DFT results

According to rigid-ion Morse (force field), the SrSnO3(11-20) surface [R-3c, #167] (8.6 Å thick film) (remark: doubtful) has a surface energy per unit area of 1.69 J/m2.